Simulation summary

the aqueous cleavage of the Si-N bond of Si(NHSiH3)2(NH2)-NH2 (a cluster model of silicon nitride) by HF with H3PO4, 3 further explicit waters, etchant at 1 mol/L, its parts already together, associative path | B3LYP-D4/C-PCM (remark: this method missed its lab check; ωB97M-V's Si-N barriers are far below those from measured etch rates) | free energy rise between the two structures that determine the ωB97M-V barrier (25 °C): 40.7 kJ/mol
gaseous SiH3(OtBu), name: (tert-butoxy)silane | binary-encounter-Bethe (BEB) theory on Hartree-Fock orbitals with an ωB97M-V threshold (remark: this method missed its lab check) | σ_max (total electron-impact ionization): 15.6 Å²
amorphous InZnO_x (In/Zn = 1/3), O atom (bonded to 1 In and 3 Zn; 3.58 Å from the defect) at interstitial H (charge -1; as a hydroxyl; nearest metals Zn at 2.4 Å, Zn at 2.9 Å, In at 2.9 Å, Zn at 2.9 Å and In at 3.0 Å) | r²SCAN (remark: not checked against measurements; a learned potential made the glass; it may ionize in a larger cell; metals trap two of the electrons, and in HSE06 such forms are almost never as stable as charge +1; includes a lasting rearrangement of the glass; without the cell's charged background, about 0.2 eV higher per unit of positive charge; with the core hole its sign may differ) | initial-state chemical shift of the O 1s binding energy from its mean in the defect-free film: -0.27 eV | initial-state O 1s core-level binding energy shift relative to the same atom in the defect-free structure: 0.01 eV
clean Ru(0001), surface Ru atom (bonded to H and 9 Ru; level with the adsorbate-free surface's top heavy atom) beside intact adsorbed 2,2,6,6-tetramethyl-3,5-heptanedione (enol), surface concentration Γ = 0.63 nm⁻² | PBEsol ΔSCF on r2SCAN+rVV10 geometries (remark: its lab check passed, but had no case like this) | Ru 3d5/2 core-level binding energy relative to EF (calibrated against one experimental peak): 279.66 eV | XPS chemical shift of Ru 3d5/2 from the substrate component: -0.33 eV